First-principles data

As4 Ca1 La1 Pd4 (C2/m) | PBEsol | mean distance from the Ca site to its 16 nearest neighbours 3.304 Å